platinum dialuminide (PtAl₂) (Fm-3m), C1 structure, uniaxially strained normal to (111) with the lateral cell frozen
functional: DFT (PBEsol)
remark: not checked against measurements
uniaxial-strain ideal strength σ_ideal at the first Cauchy stress maximum: 21.6 GPa
critical engineering strain εc at peak tensile stress: 21 %

boron arsenide (BAs) (F-43m), uniaxial strain ⊥ (100), zero transverse strain
functional: RPBE
remark: not checked against measurements
uniaxial-strain ideal strength σ_ideal at the first Cauchy stress maximum: 44.8 GPa
critical engineering strain εc at peak tensile stress: 33 %